Formula  Space group  Functional  States at the Fermi level [per eV per atom]
orthorhombic RhAsO4  #65  r2SCAN meta-GGA  0.077
rhombohedral BaRh4O8  #166  r2SCAN meta-GGA  0.33
monoclinic La4RhGa  #15  r2SCAN meta-GGA  0.78
orthorhombic HfPtGa2  #63  r2SCAN meta-GGA  0.30
orthorhombic AgAl2  #59  r2SCAN meta-GGA  0.29
hexagonal YRh3Ge2  #191  r2SCAN meta-GGA  0.25
Sc4PdPt2Ag  R-3m  r2SCAN meta-GGA  0.56
cubic Sc4MgRh  #216  r2SCAN meta-GGA  1.03
orthorhombic Ti12Al3Sn  #47  r2SCAN meta-GGA  1.08
tetragonal Ta5W3  #123  r2SCAN meta-GGA  0.86
monoclinic CaAuAl  #11  r2SCAN meta-GGA  0.48
monoclinic CaCu  #11  r2SCAN meta-GGA  0.48